First-principles data

## CuMnF4 in I4/mcm, element: Cu
r²SCAN+U+V (U and V by linear response) results
largest atomic magnetic moment from r²SCAN+U+V: 4.42 Bohr magnetons